Computed values

At the PBEsol on HSE06 geometries level, a defect pair of a substitutional B atom and a substitutional Ga atom in silicon (Si) (charge -1, spin 1/2, about C3v symmetry, nucleus: Si with 4 Si at 2.36 to 2.37 Å, 5.77 Å from the atom with the most spin, mean of 3 alike) (remark: probably depends on the cell's size) shows a N↑ − N↓ in the atom's Voronoi cell of 0.009 electrons.

According to PBEsol on HSE06 geometries, a defect pair of an As-on-Si substitution and a C vacancy defect in 4H-silicon carbide (4H polytype, charge 0, spin 1/2, on the hexagonal site of Si and the quasi-cubic site of C, about Cs symmetry, nucleus: Si with 3 C at 1.87 to 1.98 Å, 3.04 Å from the atom with the most spin, mean of 2 alike) has a N↑ − N↓ in the atom's Voronoi cell of 0.078 electrons.

According to DD-PBE0 on HSE06 geometries, a Ti-on-Hf substitution in monoclinic hafnium oxide (P21/c) (charge -1, spin 1/2, about C1 symmetry, nucleus: Hf with 7 O at 2.05 to 2.26 Å, 3.4 Å from the atom with the most spin) has a N↑ − N↓ in the atom's Voronoi cell of 0.003 electrons.